Calculated properties

At the HSE06 level, Rh3PtSr2 (R-3m, no. 166) shows a formation energy of -0.50 eV/atom. At the PBEsol level, AlGa2NAs2 (Cm, no. 8) (remark: without LO-TO splitting) shows a highest zone-center phonon of 659 cm-1.